Computed values

Q: What does DFT-PBEsol give for the (11-20) surface of Zn3HgMgS5 [R3m, no. 160] (thickness t = 7.8 Å)?
A: The electron affinity is 4.0 eV.